DFT results

| crystal | symmetry | method | remark | γ<sub>surf</sub> [J/m²] |
|---|---|---|---|---|
| (111) Sr<sub>2</sub>InTaO<sub>6</sub> surface | P2<sub>1</sub>/c, no. 14 | r2SCAN | perhaps lowered by a distortion | 1.34 |